DFT results

| formula | symmetry | theory | remark | highest zone-center phonon frequency [cm⁻¹] |
|---|---|---|---|---|
| orthorhombic CdMg2S3 | Fdd2, no. 43 | r²SCAN | without LO-TO splitting | 384 |
| orthorhombic Au2CaGeSe4 | I222, no. 23 | r2SCAN+rVV10 | has imaginary modes; without LO-TO splitting | 276 |
| MgGa2SiN4 | I-42m | r²SCAN | without LO-TO splitting | 808 |
| monoclinic SrNaBO3 | P21/c, no. 14 | r²SCAN | without LO-TO splitting | 1338 |
| orthorhombic Ag3AsSe4 | Pmn21, no. 31 | r2SCAN+rVV10 | without LO-TO splitting | 279 |
| MgTiNi2Sb2 | I-42d | r²SCAN | without LO-TO splitting | 279 |
| tetragonal BeCd4Te5 | I-4, no. 82 | r2SCAN+rVV10 | without LO-TO splitting | 414 |
| triclinic Mo2CuBiO8 | P1, no. 1 | r²SCAN | without LO-TO splitting | 856 |